{"formula": "ionizing collision of an electron with a free TaCl₂Br₂ molecule producing TaCl₂Br + Br⁺ + 2e", "xc": "r2SCAN-D4//ωB97X-D3(BJ)", "remark": "not checked against measurements; a ground state's spin is unsure", "E_th (thermochemical, 0 K) [eV]": 15.72}